First-principles data

orthorhombic Mg2AgAl (space group Cmcm) / r2SCAN meta-GGA / absorptive part of the interband relative permittivity at 0.5 eV 99 / absorptive part of the interband relative permittivity at 0.75 eV 81 / absorptive part of the interband relative permittivity at 1 eV 68 / absorptive part of the interband relative permittivity at 1.25 eV 52 / absorptive part of the interband relative permittivity at 1.5 eV 36 / absorptive part of the interband relative permittivity at 2 eV 27
tetragonal RuRh4Pt5 (space group P4/mmm) / r2SCAN meta-GGA / absorptive part of the interband relative permittivity at 0.5 eV 161 / absorptive part of the interband relative permittivity at 0.75 eV 82 / absorptive part of the interband relative permittivity at 1 eV 58 / absorptive part of the interband relative permittivity at 1.25 eV 47 / absorptive part of the interband relative permittivity at 1.5 eV 38 / absorptive part of the interband relative permittivity at 2 eV 26
rhombohedral tristrontium dinitride (space group R-3) / r2SCAN meta-GGA / absorptive part of the interband relative permittivity at 3 eV 4.2 / absorptive part of the interband relative permittivity at 5 eV 2.6
CaNi5Al7 (space group Imm2) / r2SCAN meta-GGA / absorptive part of the interband relative permittivity at 3 eV 15 / absorptive part of the interband relative permittivity at 5 eV 9.1
tetragonal LaAu2Zn6 (space group P4/mmm) / r2SCAN meta-GGA / absorptive part of the interband relative permittivity at 3 eV 12 / absorptive part of the interband relative permittivity at 5 eV 3.6
orthorhombic FeNi (space group Pmma) / r2SCAN meta-GGA / absorptive part of the interband relative permittivity at 3 eV 16 / absorptive part of the interband relative permittivity at 5 eV 5.0
monoclinic Y6SnP2S3 (space group C2/m) / r2SCAN meta-GGA / absorptive part of the interband relative permittivity at 3 eV 6.6 / absorptive part of the interband relative permittivity at 5 eV 7.0
NbPd14Au (space group P4/mmm) / r2SCAN meta-GGA / absorptive part of the interband relative permittivity at 0.5 eV 113 / absorptive part of the interband relative permittivity at 0.75 eV 86 / absorptive part of the interband relative permittivity at 1 eV 62 / absorptive part of the interband relative permittivity at 1.25 eV 47 / absorptive part of the interband relative permittivity at 1.5 eV 35 / absorptive part of the interband relative permittivity at 2 eV 24
monoclinic Hf2Ti2N3 (space group C2/m) / r2SCAN meta-GGA / absorptive part of the interband relative permittivity at 3 eV 13 / absorptive part of the interband relative permittivity at 5 eV 4.8
tetragonal Pd9In2Sb (space group P4/mmm) / r2SCAN meta-GGA / absorptive part of the interband relative permittivity at 0.5 eV 45 / absorptive part of the interband relative permittivity at 0.75 eV 38 / absorptive part of the interband relative permittivity at 1 eV 41 / absorptive part of the interband relative permittivity at 1.25 eV 42 / absorptive part of the interband relative permittivity at 1.5 eV 43 / absorptive part of the interband relative permittivity at 2 eV 27
hexagonal MnNb4S8 (space group P6_3/mmc) / r2SCAN meta-GGA / absorptive part of the interband relative permittivity at 0.5 eV 15 / absorptive part of the interband relative permittivity at 0.75 eV 6.8 / absorptive part of the interband relative permittivity at 1 eV 2.8 / absorptive part of the interband relative permittivity at 1.25 eV 1.8 / absorptive part of the interband relative permittivity at 1.5 eV 2.6 / absorptive part of the interband relative permittivity at 2 eV 5.5
Ta2Co3Ni3 (space group Pmmm) / r2SCAN meta-GGA / absorptive part of the interband relative permittivity at 0.5 eV 22 / absorptive part of the interband relative permittivity at 0.75 eV 25 / absorptive part of the interband relative permittivity at 1 eV 31 / absorptive part of the interband relative permittivity at 1.25 eV 36 / absorptive part of the interband relative permittivity at 1.5 eV 42 / absorptive part of the interband relative permittivity at 2 eV 46
orthorhombic YAl4 (space group Imma) / r2SCAN meta-GGA / absorptive part of the interband relative permittivity at 3 eV 20 / absorptive part of the interband relative permittivity at 5 eV 6.3
TiW4B6 (space group Cmmm) / r2SCAN meta-GGA / absorptive part of the interband relative permittivity at 3 eV 14 / absorptive part of the interband relative permittivity at 5 eV 12
tetragonal diindium selenide (space group I4_1/amd) / r²SCAN+rVV10 / absorptive part of the interband relative permittivity at 3 eV 26 / absorptive part of the interband relative permittivity at 5 eV 5.8
Mo2C (space group Pbcn) / r2SCAN meta-GGA / absorptive part of the interband relative permittivity at 3 eV 18 / absorptive part of the interband relative permittivity at 5 eV 11
monoclinic NbRh6Ir2 (space group C2/m) / r2SCAN meta-GGA / absorptive part of the interband relative permittivity at 3 eV 22 / absorptive part of the interband relative permittivity at 5 eV 6.3
orthorhombic CaAuGaAl (space group Cmc2_1) / r2SCAN meta-GGA / absorptive part of the interband relative permittivity at 3 eV 16 / absorptive part of the interband relative permittivity at 5 eV 5.0
orthorhombic Mg2Rh2Ge (space group Immm) / r2SCAN meta-GGA / absorptive part of the interband relative permittivity at 3 eV 8.2 / absorptive part of the interband relative permittivity at 5 eV 8.2
Ba3Mg4Ag2 (space group C2/m) / r2SCAN meta-GGA / absorptive part of the interband relative permittivity at 0.5 eV 68 / absorptive part of the interband relative permittivity at 0.75 eV 38 / absorptive part of the interband relative permittivity at 1 eV 29 / absorptive part of the interband relative permittivity at 1.25 eV 25 / absorptive part of the interband relative permittivity at 1.5 eV 18 / absorptive part of the interband relative permittivity at 2 eV 10
rhombohedral Ta2GeC (space group R3m) / r2SCAN meta-GGA / absorptive part of the interband relative permittivity at 0.5 eV 56 / absorptive part of the interband relative permittivity at 0.75 eV 36 / absorptive part of the interband relative permittivity at 1 eV 28 / absorptive part of the interband relative permittivity at 1.25 eV 31 / absorptive part of the interband relative permittivity at 1.5 eV 27 / absorptive part of the interband relative permittivity at 2 eV 20
FeNi3P2 (space group Ibam) / r2SCAN meta-GGA / absorptive part of the interband relative permittivity at 3 eV 13 / absorptive part of the interband relative permittivity at 5 eV 7.3
tetragonal Mg2In8Bi (space group P4/mmm) / r2SCAN meta-GGA / absorptive part of the interband relative permittivity at 3 eV 6.1 / absorptive part of the interband relative permittivity at 5 eV 1.5
tetragonal Dy4Co3Ga16 (space group P4/mmm) / r2SCAN meta-GGA / absorptive part of the interband relative permittivity at 3 eV 24 / absorptive part of the interband relative permittivity at 5 eV 8.7